DFT results

When the (100) surface of La2TiO5 in P21/c is calculated with PET-MAD, on structures that it relaxed and DFT didn't (remark: on (100), O next to La and Ti, H to O), the co-adsorption energy of neighbouring H2O fragments from a machine-learning interatomic potential at its own optimised geometries is -1.14 eV.
We ran PET-MAD, on structures that it relaxed and DFT didn't on a PbBi25MnThTe7Se11S3(001) slab in P1, no. 1 (remark: on the Bi side of (001), next to Bi) and found that its co-adsorption energy of neighbouring H2O fragments from a machine-learning interatomic potential at its own optimised geometries is 2.18 eV.
We ran PET-MAD, on structures that it relaxed and DFT didn't on a Co4Ni3Pt8(1015) slab in I4/mmm, no. 139 (remark: on (1 0 15), O next to Co and Pt, H to Pt) and found that its co-adsorption energy of neighbouring H2O fragments from a machine-learning interatomic potential at its own optimised geometries is -0.25 eV.
We ran PET-MAD, on structures that it relaxed and DFT didn't on a Sc5Hf6N12(0001) slab in P-3m1, no. 164 (remark: on (0001), O next to Hf, H to N) and found that its co-adsorption energy of neighbouring H2O fragments from a machine-learning interatomic potential at its own optimised geometries is -1.76 eV.
We ran PET-MAD, on structures that it relaxed and DFT didn't on a Hf3InGaN2(001) slab in P2/m, no. 10 (remark: on (001), O next to Ga and In, H to Ga) and found that its co-adsorption energy of neighbouring H2O fragments from a machine-learning interatomic potential at its own optimised geometries is -0.88 eV.